Compound & Symmetry & Method & Result \\
\hline
ScAgGa$_2$ & Pnma & r²SCAN & mean Bader basin volume (Sc) 12.2 Å³; mean Bader basin volume (Ag) 20.7 Å³; mean Bader basin volume (Ga) 18.5 Å³ \\
RbLiCu$_2$(SO$_4$)$_2$(OH)·H$_2$O & Cm & HSE & calculated least direct gap 0.82 eV \\
Au$_4$Br$_3$Cl & Cmm2 & r2SCAN+rVV10 & energy of formation -0.15 eV per atom \\
NaAgSe & P4/nmm & HSE & calculated band gap 0.94 eV \\
Rb$_3$H$_2$I$_3$ & P$\bar{1}$ & r2SCAN+rVV10 & hole mass (at 8° from a) 0.91 m_e; hole mass (at 17° from the normal to the ac plane) 4.7 m_e; hole mass (normal to the ab plane) 6.6 m_e \\
6H-barium ruthenate & P6$_3$/mmc & r²SCAN & colour CIELAB (L*) 46; colour CIELAB (a*) -7; colour CIELAB (b*) -6; colour CIELAB (C*) 10 \\
Ba5Cr5O14 & C2/m & r2SCAN+U & net moment 0.00 μB per atom \\
Ca2Pt4Zn3 & Cmce & r²SCAN & bulk modulus 121 GPa \\
MnRuRh6 & P4/mmm & r²SCAN & largest spin moment within a sphere 3.82 μB \\
BaSrNiF6 & P-31c & r2SCAN+U & electron mass (in the ab plane) 35 m_e; electron mass (along c) 24 m_e \\
MnAu$_5$ & Cmmm & r²SCAN & calculated band gap with spin-orbit coupling 0.00 eV \\
Y$_3$AsP$_2$ & I4/mmm & r²SCAN & states at the Fermi level 0.075 per eV per atom \\
La$_3$Co$_2$Ga$_2$N$_3$ & I4/mmm & r²SCAN & quadrupole coupling size (Ga) 3.18 MHz; highest NQR line (Ga) 1.59 MHz \\
CuCoCr4S8 & F-43m & r²SCAN & electrons per atom (filled shells, S 3p) 4.7; band centre from the Fermi level (filled shells, S 3p) -3.33 eV \\
YSiBO$_5$ & P3$_1$21 & r²SCAN & electron density of states mass 2.9 m_e; effective density of conduction states at 300 K 1.2e+20 per cm³; distance to the next conduction band 0.00 eV; hole mass 1.4 m_e; hole density of states mass 2.9 m_e; effective density of valence states at 300 K 1.3e+20 per cm³ \\
BaPd$_3$In$_2$ & P6/mmm & r²SCAN & permittivity at 633 nm (ε1) -6.5; permittivity at 633 nm (ε2) 11 \\